Task: estimate the optB88-vdW result for Br5Nb (space group I4/m, #87) (remark: doubtful: it includes the strain energy of another functional's geometry).
Answer: formation energy -1.11 eV/atom
Experiment gives Br5Nb (phase not stated) a formation enthalpy of -556.1 kJ/mol (298 K).

Task: estimate the WC result for LiHg3 (space group P63/mmc) (+2.4% biaxial strain in the (0001) plane).
Answer: density of states within about 0.2 eV of the Fermi level 0.279 states/eV per atom